DFT results

RPBE on r²SCAN geometries gives Li substituted at the Cu position in non-crystalline Cu₅₀Ta₅₀ (site average) (remark: the same calculation in r2SCAN missed its lab check; a learned potential made the glass; only 1 site gave a value; sites were chosen for an easy hop of the host's atom) an activation energy of the vacancy hop relative to Cu's own (barrier difference less binding) of -0.34 eV.